Compound  Case  Functional  Remark  RA_doped − RA_clean [fΩ m²]  Areal resistance [fΩ m²]  ⟨R⟩, average electron reflection probability [%]  Landauer conductance per unit cross-sectional area [×10¹⁵ S/m²]
Zn-decorated (10-11)[1-210] symmetric tilt grain boundary in hcp Ru  substituting for Ru, 2.53 solute atoms per nm²  r2SCAN + Landauer transport  this method missed its lab check on pure metals' clean boundaries; may not be converged  0.262  0.547  47.0  0.8601